Calculations on the gas-phase dissociation SiBrI2 → SiBrI + I with r2SCAN-D4//ωB97X-D3(BJ) (remark: not checked against measurements) yield a bond dissociation energy at 0 K of 1.77 eV.